## Ba3W2O9 (R-3c)
r2SCAN with independent particles and HSE06's gap, where absorption reaches 1 per μm results
remark: by direct transitions alone, 0.19 eV above the indirect gap
E(α = 1 μm⁻¹): 5.32 eV

## wolframite-type MoNiO4
r2SCAN+U with independent particles and r2SCAN+U's gap, where absorption reaches 1 per μm results
remark: by direct transitions alone, 0.11 eV above the indirect gap
E(α = 1 μm⁻¹): 2.56 eV

## Tl3KSe2 (C2/m, no. 12)
r2SCAN with independent particles and HSE06's gap, where absorption reaches 1 per μm results
remark: by direct transitions alone, 0.83 eV above the indirect gap
E(α = 1 μm⁻¹): 1.61 eV

## GePN3 (Cc, no. 9)
r2SCAN with independent particles and HSE06's gap, where absorption reaches 1 per μm results
E(α = 1 μm⁻¹): 5.31 eV

## Ruddlesden-Popper PbBa2O4 (I4/mmm, no. 139), gap: HSE06, wavelength: 589, thickness: 500
r2SCAN with independent particles and HSE06's gap, where absorption reaches 1 per μm results
remark: by direct transitions alone, 0.66 eV above the indirect gap
E(α = 1 μm⁻¹): 2.98 eV

## NpCuS2 (P21/c, no. 14)
r2SCAN with independent particles and HSE06's gap, where absorption reaches 1 per μm results
E(α = 1 μm⁻¹): 1.73 eV

## LaScB2O6 (R-3, no. 148)
r2SCAN with independent particles and HSE06's gap, where absorption reaches 1 per μm results
E(α = 1 μm⁻¹): 6.66 eV

## MgCu2SiSeS3 (Cm, no. 8)
r2SCAN+rVV10 with independent particles and HSE06's gap, where absorption reaches 1 per μm results
E(α = 1 μm⁻¹): 2.85 eV

## delafossite CuLaO2 (R-3m, no. 166)
r2SCAN with independent particles and HSE06's gap, where absorption reaches 1 per μm results
remark: by direct transitions alone, 0.12 eV above the indirect gap
E(α = 1 μm⁻¹): 4.00 eV

## Ti3GeO8 (C222, no. 21), gap: HSE06, wavelength: 589, thickness: 500
r2SCAN with independent particles and HSE06's gap, where absorption reaches 1 per μm results
E(α = 1 μm⁻¹): 4.20 eV

## Sb2Te3 (C2/m)
r2SCAN+D4 with independent particles and HSE06's gap, where absorption reaches 1 per μm results
remark: by direct transitions alone, 0.15 eV above the indirect gap
E(α = 1 μm⁻¹): 0.76 eV

## inverse spinel NiFe2O4 (Imma)
r2SCAN+U with independent particles and r2SCAN+U's gap, where absorption reaches 1 per μm results
remark: by direct transitions alone, 0.71 eV above the indirect gap
E(α = 1 μm⁻¹): 2.41 eV

## SnCa2O4 (Pbam, no. 55)
r2SCAN with independent particles and HSE06's gap, where absorption reaches 1 per μm results
remark: by direct transitions alone, 0.18 eV above the indirect gap
E(α = 1 μm⁻¹): 4.73 eV

## GaCdSbTe (Pmn21, no. 31), gap: HSE06, wavelength: 589, thickness: 500
r2SCAN with independent particles and HSE06's gap, where absorption reaches 1 per μm results
E(α = 1 μm⁻¹): 1.08 eV

## Y2FeCrO6 (P21/c), gap: own, wavelength: 589, thickness: 500
r2SCAN+U with independent particles and r2SCAN+U's gap, where absorption reaches 1 per μm results
remark: by direct transitions alone, 0.19 eV above the indirect gap
E(α = 1 μm⁻¹): 2.12 eV

## ordered CdTe0.875Se0.125 (F-43m, no. 216)
an independent-particle absorption spectrum (r2SCAN, shifted to HSE06's gap) results
E(α = 1 μm⁻¹): 1.43 eV
independent-particle birefringence Δn in the long-wavelength limit: 0.000
polarization anisotropy of the absorption onset: 0.00 eV
independent-particle refractive index in the long-wavelength limit: 2.65
ε_∞ (IPA): 7.05
photovoltaic efficiency limit for an absorber thickness of 100 nm: 17.6 %

## willemite-type Zn2GeO4
r2SCAN with independent particles and HSE06's gap, where absorption reaches 1 per μm results
E(α = 1 μm⁻¹): 4.11 eV

## Sr3GeO5 (I4cm)
r2SCAN with independent particles and HSE06's gap, where absorption reaches 1 per μm results
E(α = 1 μm⁻¹): 4.75 eV

## double perovskite YSr2SbO6
r2SCAN with independent particles and HSE06's gap, where absorption reaches 1 per μm results
remark: by direct transitions alone, 0.41 eV above the indirect gap
E(α = 1 μm⁻¹): 6.18 eV

## Zn2Na2Se3 (C2/c, no. 15)
r2SCAN with independent particles and HSE06's gap, where absorption reaches 1 per μm results
E(α = 1 μm⁻¹): 2.67 eV

## TiSr3O5 (I4/mcm, no. 140)
an independent-particle absorption spectrum (r2SCAN, shifted to HSE06's gap) results
remark: 0.31 eV above the gap
E(α = 1 μm⁻¹): 4.91 eV

## BeCd4S5 (I-4, no. 82)
r2SCAN with independent particles and G0W0's gap, where absorption reaches 1 per μm results
E(α = 1 μm⁻¹): 2.98 eV

## wolframite-type MnMoO4 (P2/c)
r2SCAN+U with independent particles and r2SCAN+U's gap, where absorption reaches 1 per μm results
remark: by direct transitions alone, 0.16 eV above the indirect gap
E(α = 1 μm⁻¹): 1.96 eV

## La2Sr2O5 (Cmce, no. 64)
an independent-particle absorption spectrum (r2SCAN, shifted to HSE06's gap) results
E(α = 1 μm⁻¹): 5.07 eV
independent-particle birefringence Δn in the long-wavelength limit: 0.033
polarization anisotropy of the absorption onset: 0.55 eV
independent-particle refractive index in the long-wavelength limit: 2.00
ε_∞ (IPA): 3.98
absorption coefficient at 589 nm: 0.00 per μm